First-principles data

* CaZnO₂ [Pmc2₁]: HSE calculated band-gap energy 3.57 eV
* Ba₂FeO₃Br [P4/nmm]: r2SCAN+U+rVV10 modulus of rigidity (G) 35 GPa, Young's modulus 88 GPa
* Ti₃Nb [Pmmn]: r2SCAN, from the Fermi surface average plasma frequency ω_p 3.93 eV
* Hg2CdZnS4 [I-4], temperature: 300: r2SCAN+rVV10 lattice contribution to the c-axis thermal conductivity at 300 K from Boltzmann transport theory at the r2SCAN level 0.67 W m-1 K-1
* Ba2VO4 [I4/mmm]: r²SCAN V/N 15.1 Å³ per atom
* BaCo₂N₂ [I4/mcm]: r2SCAN+rVV10 Drude plasma frequency for E ∥ a 2.44 eV, intraband plasma frequency for b-axis polarisation 2.44 eV, plasma frequency for light polarized along c 0.72 eV, largest principal plasma frequency 2.44 eV
* 1T-VCl₂ [P3̄m1]: r2SCAN+rVV10 formation enthalpy -1.77 eV per atom; vs experiment: formation enthalpy -452 kJ/mol, or -1.56 eV/atom (298 K)
* Pd₅GeSb [P6₃cm], gap: HSE06, wavelength: 365, period: 100, width: 30, height: 150: an index that was given by hand (remark: with an index that was given by hand) extinction ratio of the wire grid at 365 nm 24.0 dB, transmission of the wire grid at 365 nm 65 %, n (film, λ = 365 nm) 2.08, film extinction coefficient at 365 nm 2.40
* Ca₂HfO₄ [Pbam]: r²SCAN theoretical density 5.84 g cm⁻³, energy relative to competing phases 3 meV per atom, cohesive energy of the solid 6.65 eV per atom
* Cd₂Zn₂TeS₃ [C2]: AMSET without the carriers' screening of phonons (r2SCAN's bands fitted to HSE06's, with spin-orbit coupling) μ_p at 600 K from AMSET 10 cm2/V·s, maximum p-type power factor at 600 K from AMSET 7.9 μW/(cm K²), Seebeck coefficient calculated with AMSET at 600 K and a hole concentration of 10¹⁹ cm⁻³ 407 μV K⁻¹, figure of merit zT at 600 K and optimal hole doping, using an assumed value of κ_l 0.35, hole mobility μ_h at 600 K along the second-highest-mobility axis (AMSET) 10 cm2/V·s, hole POP scattering rate at 600 K (undoped crystal) 177.7 per ps
* BaAlBO4 [R3]: r²SCAN modulus of rigidity (G) 56 GPa, Young's modulus 143 GPa
* Na₂Pt₃Al₉ [Cmcm]: r²SCAN K_0 105 GPa